Simulation summary

Within r2SCAN+U, ordered Ba₀.₅Sr₀.₅Fe₂O₄ in Cmc2₁, no. 36 is found to have a theoretical band gap of 3.46 eV.